Computed values

formula & space group & theory & self-trapped hole level depth [eV] & self-trapping energy E$_{ST}$ of a hole [eV] \\
\hline
rubidium metavanadate & Pbcm, #57 & r2SCAN & 1.64 & 0.67 \\